Calculated properties

* Cu2 Pd1 Pt1, film, in (110) orientation,, approximately 8 Å thick, with Au on the outermost Cu sites: HSEsol work function φ 5.55 eV
* Ce1 In4 Pd1 (space group Cmcm), (110) face, 4.4 Å thick layer: r2SCAN meta-GGA work function φ 3.82 eV
* BiSb2Te4 (space group R-3m), sheet, 2 layers: r²SCAN+D3(BJ) work function φ 4.34 eV
* As1 Ba1 Ga1 Rh2 (space group I4mm), (100) face, 8.4 Å thick layer: DFT-LDA work function φ 3.67 eV